Compound	Symmetry	Method	Result
BiSnIn6	P4/mmm	DFT-r2SCAN	nearest neighbours (In–In) 3.29 Å; nearest neighbours (In–Sn) 3.29 Å; nearest neighbours (In–Bi) 3.37 Å
PdCaBa3	Pm-3m	DFT-r2SCAN	nearest neighbours (Ba–Pd) 3.16 Å; nearest neighbours (Ba–Ca) 4.47 Å
Ga4AuLa5	P4/mmm	DFT-r2SCAN	nearest neighbours (La–Ga) 3.25 Å; nearest neighbours (La–Au) 3.28 Å
Ga2SrSe2S2	Cccm	r2SCAN+rVV10	nearest neighbours (Ga–S) 2.27 Å; nearest neighbours (Ga–Se) 2.41 Å; nearest neighbours (Sr–S) 3.16 Å
TiNpLi2S4	P2/m	DFT-r2SCAN	nearest neighbours (Ti–S) 2.57 Å; nearest neighbours (Li–S) 2.60 Å; nearest neighbours (Np–S) 2.69 Å
CsTlCeF6	P312	DFT-r2SCAN	nearest neighbours (Ce–F) 2.17 Å; nearest neighbours (Tl–F) 2.77 Å; nearest neighbours (Cs–F) 3.03 Å
Ti5GaAl2	I4/mmm	DFT-r2SCAN	nearest neighbours (Al–Al) 2.80 Å; nearest neighbours (Ti–Ga) 2.80 Å; nearest neighbours (Ti–Ti) 2.80 Å
BaAgAu2	R-3m	DFT-r2SCAN	nearest neighbours (Ag–Au) 2.81 Å; nearest neighbours (Ba–Au) 3.35 Å
MgTl3Na3Cl8	R-3m	r2SCAN+rVV10	nearest neighbours (Mg–Cl) 2.54 Å; nearest neighbours (Na–Cl) 2.77 Å; nearest neighbours (Tl–Cl) 3.16 Å
Bi2AgPtBa	P4/nmm	r2SCAN+rVV10	nearest neighbours (Pt–Bi) 2.73 Å; nearest neighbours (Ag–Bi) 2.93 Å; nearest neighbours (Ba–Bi) 3.69 Å
Ag2CaGeBr6	C2/c	r2SCAN+rVV10	nearest neighbours (Ag–Br) 2.61 Å; nearest neighbours (Ge–Br) 2.65 Å; nearest neighbours (Ca–Br) 2.88 Å
Ba3Al2P4O16	P-1	DFT-r2SCAN	nearest neighbours (P–O) 1.50 Å; nearest neighbours (Al–O) 1.74 Å; nearest neighbours (Ba–O) 2.64 Å
Ru3PtY2Ba6O18	P3m1	DFT-r2SCAN	nearest neighbours (Ru–O) 1.91 Å; nearest neighbours (Pt–O) 1.98 Å; nearest neighbours (Y–O) 2.17 Å; nearest neighbours (Ba–O) 2.78 Å
Ba2MgAg3As4	P-4m2	DFT-r2SCAN	nearest neighbours (Ag–As) 2.67 Å; nearest neighbours (Mg–As) 2.76 Å; nearest neighbours (Ba–Ag) 3.52 Å
ordered BaI0.5Cl1.5	P-4m2	r2SCAN+rVV10	nearest neighbours (Ba–Cl) 3.19 Å; nearest neighbours (Ba–I) 3.37 Å
CuNi9Hf2	P4/mmm	DFT-r2SCAN	nearest neighbours (Ni–Cu) 2.47 Å; nearest neighbours (Ni–Ni) 2.47 Å; nearest neighbours (Hf–Ni) 2.59 Å
Al2RhSc	Pnma	DFT-r2SCAN	nearest neighbours (Rh–Al) 2.46 Å; nearest neighbours (Sc–Rh) 2.65 Å
Ti6GaAl5	P2/m	DFT-r2SCAN	nearest neighbours (Al–Al) 2.79 Å; nearest neighbours (Ti–Ti) 2.79 Å; nearest neighbours (Ga–Al) 2.80 Å
AuYGe	P6_3mc	DFT-r2SCAN	nearest neighbours (Au–Ge) 2.61 Å; nearest neighbours (Y–Ge) 2.99 Å
CrTeI	P3m1	r2SCAN+rVV10	nearest neighbours (Cr–Te) 2.70 Å; nearest neighbours (Cr–I) 2.82 Å
CoCdCaF6	P-31c	r2SCAN+U	nearest neighbours (Co–F) 2.05 Å; nearest neighbours (Ca–F) 2.25 Å; nearest neighbours (Cd–F) 2.25 Å
InPd3Ba4	Pmm2	DFT-r2SCAN	nearest neighbours (Pd–In) 2.78 Å; nearest neighbours (Pd–Pd) 2.90 Å; nearest neighbours (Ba–Pd) 3.22 Å
ZrHf5C6	C2/m	DFT-r2SCAN	nearest neighbours (Hf–C) 2.31 Å; nearest neighbours (Zr–C) 2.34 Å
C4H6ClCuN10	P2/c	r2SCAN+rVV10	nearest neighbours (C–H) 1.09 Å; nearest neighbours (N–N) 1.29 Å; nearest neighbours (C–N) 1.34 Å; nearest neighbours (Cu–N) 1.94 Å; nearest neighbours (Cu–Cl) 2.19 Å
Bi6GeTe10	R-3m	r2SCAN+rVV10	nearest neighbours (Ge–Te) 3.01 Å; nearest neighbours (Bi–Te) 3.06 Å
U2LaCs3Se9	P-3m1	r2SCAN+rVV10	nearest neighbours (U–Se) 2.62 Å; nearest neighbours (La–Se) 2.93 Å; nearest neighbours (Cs–Se) 3.85 Å
Ru2LuSi2	I4/mmm	DFT-r2SCAN	nearest neighbours (Ru–Si) 2.35 Å; nearest neighbours (Lu–Ru) 3.13 Å
MoOF	P3m1	r2SCAN+U+rVV10	nearest neighbours (Mo–O) 2.07 Å; nearest neighbours (Mo–F) 2.18 Å
Mg2LaSi2	P4/mmm	DFT-r2SCAN	nearest neighbours (Si–Si) 2.31 Å; nearest neighbours (Mg–Si) 2.78 Å; nearest neighbours (La–Si) 3.27 Å
(NH4)2MnCl6	I4/m	r2SCAN+U+rVV10	nearest neighbours (N–H) 1.03 Å; nearest neighbours (Mn–Cl) 2.28 Å
Y4BiAs2	Cmcm	r2SCAN+rVV10	nearest neighbours (Y–As) 2.79 Å; nearest neighbours (Y–Bi) 3.11 Å
CaEu2B2O6	C2/m	DFT-r2SCAN	nearest neighbours (B–O) 1.37 Å; nearest neighbours (Ca–O) 2.30 Å; nearest neighbours (Eu–O) 2.59 Å